GeAsSe [Pnna, #52], P_{Se} defect by r2SCAN+rVV10 => shortest P–Ge separation, defect charge +1 2.31 Å, magnitude of the P displacement from its lattice site for defect charge +1 0.79 Å, shortest P–Ge separation, defect charge 0 2.30 Å, magnitude of the P displacement from its lattice site for defect charge 0 0.22 Å, shortest P–Ge separation, defect charge -1 2.26 Å, magnitude of the P displacement from its lattice site for defect charge -1 0.14 Å
diamond-cubic germanium, Pᵢ defect by r2SCAN meta-GGA => shortest P–Ge separation, defect charge +1 2.22 Å, shortest P–Ge separation, defect charge 0 2.21 Å, shortest P–Ge separation, defect charge -1 2.20 Å